{"compound": "one Na atom on free-standing pristine monolayer 1H-WSe2, at 6% biaxial tension", "method": "RPBE on r2SCAN+rVV10 geometries", "remark": "the same calculation in r2SCAN+rVV10 missed its lab check", "E_ads at the most favorable site, referenced to the isolated atom, positive for binding [eV]": 1.02, "ΔETS for atom permeation, referenced to the gas-phase atom [eV]": 2.21}
{"compound": "cubic gallium(III) phosphide", "system": "S atom occupying a P lattice site next to a S atom occupying a P lattice site (SP–SP), charge +1, spin 1/2, about C2v symmetry, nucleus: P with 4 Ga at 2.36 Å, 5.97 Å from the atom with the most spin, mean of 4 alike", "method": "HSE06 hybrid DFT", "remark": "this charge is never the stable one; the isotropic part lacks core polarization", "smallest-magnitude principal value of the ³¹P hyperfine tensor [MHz]": 36.2, "middle principal phosphorus-31 HFC value by magnitude [MHz]": 37.1, "³¹P principal hyperfine coupling constant (largest in magnitude) [MHz]": 43.5}
{"compound": "In-Ga-O in the amorphous phase (In:Ga at. ratio 1:5)", "system": "O atom (neighbours Ga at 1.78 Å (which has 4 O), Ga at 1.98 Å (5 O), In at 2.11 Å (6 O)), sample 3, generated by quenching, no defect introduced, smeared by 1 eV, energy axis anchored to the peak position measured for ZnO", "method": "r2SCAN with half a core hole", "remark": "such values missed their lab check; a learned potential made the glass", "O K-edge absorption threshold (taken at a cross-section of 0.25 Mb) [eV]": 532.39, "intensity-weighted mean energy of the O K-edge absorption (528–548 eV) [eV]": 539.19, "oxygen K-edge absorption peak energy (1st of 4 peaks) [eV]": 534.3, "photon energy of O K-edge absorption peak 2 of 4 [eV]": 537.8, "energy of the 3rd of 4 absorption maxima at the oxygen K edge [eV]": 541.7, "O K-edge XAS peak position (4th of 4 peaks) [eV]": 544.4}
{"compound": "In-Ga-O in the amorphous phase (In:Ga at. ratio 1:2)", "system": "O atom (bonded to 1 In and 2 Ga; 3.02 Å from the defect) at an O vacancy holding one H (charge -1; as H on metal; the missing O was bonded to 3 Ga; nearest metals Ga at 2.0 Å, Ga at 2.0 Å, Ga at 2.6 Å, In at 3.2 Å and Ga at 3.3 Å)", "method": "HSE06 on r2SCAN geometries", "remark": "such values missed their lab check; a learned potential made the glass; metals trap two of the electrons, and in HSE06 such forms are almost never as stable as charge +1", "C_Q(¹⁷O) [MHz]": 5.85}
{"compound": "Ga-site vacancy close to the SiO2/GaN(1-100) interface", "system": "6.2 Å from interface 2 on the GaN side, site with 4 N neighbors", "method": "HSE06 hybrid DFT", "remark": "one site in one model; a metastable level; a broken-symmetry spin state; this method missed its lab check", "thermodynamic charge transition level ε(+1/0) referenced to the GaN valence band maximum [eV]": 0.72, "E_CBM(GaN) − ε(+1/0) [eV]": 2.49, "+1/0 trap level above the valence band edge of amorphous SiO2 [eV]": 1.99, "CTL (+1/0) depth below the a-SiO2 CBM [eV]": 5.49}
{"compound": "dissociation of adsorbed TiI4 into adsorbed TiI3 and I on the Si/Ti-terminated Ti5Si3(0001) surface", "method": "harmonic transition-state theory on RPBE//rev-vdW-DF2", "remark": "the program warned about an electronic state; it probably has a faster way to split; no saddle, as the path falls straight to the products; further bonds break past the saddle", "base-10 logarithm of the forward reaction rate constant in s⁻¹ at 200 °C": 12.8, "base-10 logarithm of the forward reaction rate constant in s⁻¹ at 300 °C": 12.7, "base-10 logarithm of the forward reaction rate constant in s⁻¹ at 400 °C": 12.6, "log10 of the reverse rate coefficient in s⁻¹ per surface site at 300 °C, for unit coverages of the reacting species": -7.9}
{"compound": "CoCl2(10-14) with one added CoCl2 unit", "system": "reaction Co(NH3)* + 2 Cl* → CoCl2(NH3)(g) at the added Co atom (originally bonded to 4 Cl), surface area of 1.49 nm² per cell", "method": "ωB97M-V//r2SCAN+rVV10", "remark": "not checked against measurements", "desorption energy of the etching product [eV]": 1.92}
{"compound": "hydroxylated α-cristobalite SiO2(101) (single silanols, 4.9 OH/nm²)", "system": "band of the Si-H stretch of SiH bonded to two N and O (one mode per cell) at the reacting site after the step Hf-O-H* + SiH(NMe2)3 → Hf-O-SiH(NMe2)2* + HNMe2 (earlier: HfCl4 binds at O-H and loses Cl as HCl, then H2O replaces the grafted group's Cl with OH, releasing HCl (three times)), in-plane cell area of 1.6 nm²", "method": "r2SCAN+rVV10", "remark": "the product may have lower forms", "average interatomic distance in the bonds that stretch [Å]": 1.480, "bond-projected interatomic force constant in Cartesian coordinates [eV/Å²]": 16.4}